Simulation summary

At the PET-OMAD-S (machine-learned potential) level, Hf2VN3 [P-3m1] shows an arithmetic mean of the Voigt and Reuss shear moduli of 129.4 GPa, an E_Hill of 332.4 GPa, a C11 of 402.6 GPa, a C12 of 162.4 GPa, a C13 of 198.1 GPa and a C33 of 391.0 GPa.